compound, system, method, remark, nuclear quadrupole coupling constant C_Q of ¹⁷O [MHz]
a-InGaZnO₄ (cooling rate 3 K/ps), "O atom (bonded to 1 In, 1 Ga and 2 Zn; to 1 In, 1 Ga and 1 Zn without the defect; 2.59 Å from the defect) at interstitial H (charge -1; as H on metal; nearest metals Zn at 1.8 Å, In at 1.9 Å, Zn at 2.5 Å, In at 3.4 Å and Zn at 3.5 Å)", LAK on r²SCAN geometries, such values missed their lab check; a learned potential made the glass; usually not the lowest form at this charge; includes a lasting rearrangement of the glass, 3.95